DFT results

Task: estimate the PET-MAD-S 1.6 (machine-learned potential) result for tetragonal ScHfCu (space group No. 107).
Answer: formation energy per atom -0.13 eV per atom

Q: What does r²SCAN give for orthorhombic Mg2TiCuZn2CdSi2 (space group No. 38)?
A: The mean nearest-neighbour (NN) distance of titanium for a coordination number of 15 is 3.019 Å.

Task: estimate the HSE06 result for the (10-11) surface of Sn4SbP2 (space group R-3m) (7.0 Å film) (remark: doubtful: it includes the strain energy of another functional's geometry).
Answer: surface energy γ 0.45 J/m2

Task: estimate the LDA result for hexagonal niobium(IV) selenide (NbSe2) (space group No. 194).
Answer: mean density of states in a window of roughly ±0.4 eV centred on EF 0.585 states/eV per atom

Q: What does LDA give for nickel replacing tin (Ni_Sn) in rhombohedral Au5Sn (space group No. 155) (site fraction 1/4) (remark: doubtful: it includes the strain energy of another functional's geometry)?
A: The substitution energy E_sub is 1.17 eV.

Task: estimate the r²SCAN result for a neutral Sc-on-Ga antisite (site 2 of 3) in Sc4PdGa3 (space group Pmm2) (32-atom cell, from the pure elements).
Answer: defect formation energy 1.87 eV

Task: estimate the MACE-MPA-0 (machine-learned potential) result for rhombohedral Zn2TaNb3N8 (space group No. 166).
Answer: Debye temperature from elastic constants 508.3 K

Task: estimate the PBEsol result for hexagonal Hf2As(10-10) (space group No. 189) (t_film = 18.7 Å).
Answer: surface energy γ 1.57 J/m2

Task: estimate the LDA result for tetragonal KNaMoO2F4 (space group No. 129) (remark: doubtful: it includes the strain energy of another functional's geometry).
Answer: formation energy per atom -2.63 eV per atom

Task: estimate the HSE06 result for triclinic H8CdCuO4Cl4 (space group No. 2).
Answer: theoretical energy of the lowest unoccupied state relative to the highest occupied state 3.312 eV and largest on-site spin moment 0.712 Bohr magnetons

Task: estimate the PBEsol result for orthorhombic IrNi5(010) (space group No. 38) (t_film = 5.1 Å).
Answer: mean density of states in a window of roughly ±0.2 eV centred on EF 1.940 states/eV per atom, degree of spin polarisation around EF -51.60 % and largest on-site spin moment 0.826 Bohr magnetons

Q: What does HSE06 give for antimony replacing tin (Sb_Sn) in triclinic Pb5Sn2Se7 (space group No. 2) (site fraction 1/4)?
A: The theoretical energy of the lowest unoccupied state relative to the highest occupied state is 0.000 eV.